LiMg2Pt (Fm-3m, #225), +1% biaxial strain in the (111) plane | LDA | computed band gap 0.00 eV
CsLiTa2O6 (R3m, #160) | SevenNet-l3i5 (machine-learned potential) | energy of formation -2.48 eV per atom